First-principles data

NaH₂AsO₄·H₂O in P2₁/m, (10-1) slab, terminated by O over H and H
functional: r²SCAN+rVV10
displacement of surface oxygen atoms away from the middle of the slab: -0.10 angstrom

La₇Pd₃ in P6₃mc, (0001) slab, terminated by La over 3 La
functional: r²SCAN
workfunction: 2.75 eV

Zr₂Fe₃Ge in P6₃/mmc, (10-12) slab, terminated by Zr over 2 Fe, Zr and Fe
functional: r²SCAN
displacement of surface zirconium atoms away from the middle of the slab: -0.26 angstrom

AgSnO(AsO₄) in C2/c, (11-1) slab, terminated by O over Sn, from the bulk band edges
functional: r²SCAN
ionisation energy: 6.26 eV

BaPdTeO₆ in P312, K atom occupying a Ba lattice site
functional: r²SCAN with HSE06 band edges
remark: further charges may be stable
spectral width of the emission at room temperature (e⁻ capture, initial q = 0): 0.46 eV

Cu2MnGeSe4 in Pmn21, (110) surface, ending in MnSe over CuSe
functional: r²SCAN
displacement of surface manganese atoms away from the middle of the slab: -1.05 angstrom
displacement of surface selenium atoms away from the middle of the slab: 0.05 angstrom

Ni₀.₂₅Cr₀.₇₅B in Cmcm, disordered solid solution
functional: r²SCAN
average sphere-integrated spin moment magnitude per Cr atom: 0.71 μB
average sphere-integrated spin moment magnitude per Ni atom: 0.05 μB

rutile titanium dioxide, interstitial P (Pᵢ) diffusion, +5 charge state
functional: r²SCAN
remark: In r2SCAN a form with the displaced host atom further from the guest, or the host further rearranged, lies up to 0.5 eV below the lowest compact form
migration energy barrier along the [0 0 1] direction: 0.68 eV
upper bound to the energy barrier for migration in three dimensions: 2.23 eV

zinc-blende InP in F-43m, Se on P's site next to a vacancy of In
functional: HSE
remark: Se_P–v_In can rearrange into a lower defect
spin magnetic moment in the -1 charge state: 1 μB
spin magnetic moment in the -2 charge state: 0 μB

Pd₅ZnP in P4/mmm, (100) slab, terminated by a half layer of Pd₂Zn over Pd₃P
functional: r²SCAN
displacement of surface palladium atoms away from the middle of the slab: -0.13 angstrom
displacement of surface zinc atoms away from the middle of the slab: -0.33 angstrom

La₄NiSi₃ in Pmm2, (010) slab, terminated by La₂NiSi over La₂Si₂ and, on the other side, terminated by La₂Si₂ over La₂NiSi
functional: r²SCAN
mean specific surface energy: 1.14 J/m2
average tensile surface stress (τ11 + τ22)/2: 0.8 N/m

Na₂Ti₂Sb₂O in I4/mmm, (001) slab, terminated by Na over Sb
functional: r²SCAN
mean of the two principal surface stresses (tension positive): 0.2 N/m

Sr₂CuO₂(CO₃) in I4/m, (001) slab, terminated by a half layer of O over a half layer of O₄C₄, a half layer of O and Sr, from the bulk band edges
functional: HSE
ionisation energy: 6.96 eV

double perovskite calcium magnesium tungstate, (010) slab, terminated by O over O, from the bulk band edges
functional: HSE
electron affinity (EA): 3.19 eV

scheelite-type lithium scandium tetrafluoride, (112) slab, terminated by F over F and F, from the bulk band edges
functional: HSE
ionisation energy: 10.71 eV

Ca₃AlO in Pm-3m, (111) slab, terminated by a half layer of O over Ca₃Al
functional: r²SCAN
displacement of surface oxygen atoms away from the middle of the slab: -0.44 angstrom

spinel ZnSc₂O₄, Sc self-interstitial
functional: r²SCAN with HSE06 band edges
remark: further charges may be stable
transition level ε(2+/3+) measured from the VBM: 4.26 eV
transition level ε(2+/3+) measured down from the CBM: 0.62 eV

zinc telluride, zinc divacancy (V_Zn–V_Zn)
functional: r²SCAN
remark: the host may rearrange around v_Zn–v_Zn(0); v_Zn–v_Zn can rearrange into a lower defect
pair binding energy (> 0 is attractive) for V_Zn⁰ + V_Zn⁰ ⇌ (V_Zn–V_Zn)⁰: 0.27 eV

CoNi₃Si₈ in Pm-3m, (100) slab, terminated by 4 Si over CoNi
functional: r²SCAN
workfunction: 4.87 eV

Ti₂TeSe₃ in C2/m
functional: r²SCAN+rVV10
Ti–Se nearest-neighbor distance: 2.51 angstrom
Ti–Te nearest-neighbor distance: 2.78 angstrom

Be₄Te₃Se in P-4m2, Be self-interstitial
functional: r²SCAN with HSE06 band edges
remark: further charges may be stable
zero-phonon line for hole capture in charge state +1: 1.36 eV
relaxation energy for hole capture in charge state +1: 0.36 eV
peak emission energy Eem for hole capture at charge +1 (if radiative): 1.00 eV
spectral width of the emission at room temperature (h⁺ capture, initial q = +1): 0.34 eV

C₉H₅CrNO₄ in P2₁/c, Cl atom occupying an O lattice site, atomic position 4e: 0.45, 0.62, 0.05
functional: r²SCAN+rVV10 with HSE06 band edges
transition level ε(0/+) measured from the VBM: 0.77 eV
donor ionization energy (0/+): 1.93 eV
acceptor ionization energy (−/0): 2.15 eV
transition level ε(−/0) measured down from the CBM: 0.54 eV

monoclinic Dy2O3 in C2/m, Dy vacancy, site 4i at 0.19 0 0.14
functional: r²SCAN with HSE06 band edges
ZPL position for electron capture by a center of charge -2: 3.85 eV
relaxation energy for electron capture in charge state -2: 1.33 eV
average vibrational quantum for electron capture by a centre of charge -2: 48 meV
lower bound on the Huang–Rhys factor S for electron capture in charge state -2: 27.8
classical barrier for nonradiative electron capture in the -2 charge state: 1.20 eV
emission peak energy for radiative electron capture in charge state -2: 2.52 eV

ZnWN₂ in P6₃/mmc, Ce atom occupying a Zn lattice site
functional: r²SCAN with HSE06 band edges
remark: further charges may be stable
transition level ε(+/2+) measured from the VBM: 0.41 eV
transition level ε(+/2+) measured down from the CBM: 0.55 eV

gallium nitride, H–Ca complex (Hᵢ–Ca_Ga)
functional: HSE
transition level ε(0/+) measured from the VBM: 0.04 eV
donor ionization energy (0/+): 3.16 eV

Sr₂HfGeO₆ in P4/mmm, (110) slab, terminated by a half layer of O over Sr₂HfGeO₂, from the bulk band edges
functional: r²SCAN
ionisation energy: 6.66 eV

Ba6SnNb4O18 in R-3m, self-trapped electron
functional: r²SCAN
self-trapping energy EST: 0.57 eV
level position below the CBM: 1.48 eV
strain energy of the distorted lattice: 0.91 eV

ScTa4B6 in Cmmm, (010) surface, ending in B over Ta, Ta, B and B
functional: r²SCAN
mean of the two principal surface stresses (tension positive): 3.0 N/m

rhombohedral LAO, interstitial N (Nᵢ) diffusion, -1 charge state
functional: HSE
remark: this method missed its lab check
Em (3D): 1.35 eV

MgVO₃ in Cmcm, (101) slab, terminated by MgVO₃ over MgVO₃, from the bulk band edges
functional: r²SCAN
ionisation energy: 4.52 eV

wurtzite magnesium telluride in P6₃mc, Sb atom occupying a Te lattice site
functional: r²SCAN+rVV10 with HSE06 band edges
transition level ε(2+/3+) measured from the VBM: 0.19 eV
transition level ε(2+/3+) measured down from the CBM: 3.18 eV
transition level ε(+/2+) measured from the VBM: 0.25 eV
transition level ε(+/2+) measured down from the CBM: 3.13 eV
transition level ε(0/+) measured from the VBM: 0.57 eV
donor ionization energy (0/+): 2.80 eV

alpha-quartz-type boron arsenate, Be atom occupying a B lattice site
functional: r²SCAN with HSE06 band edges
remark: further charges may be stable
unpaired electron number in the q = 0 state: 1
unpaired electron number in the q = -1 state: 0.00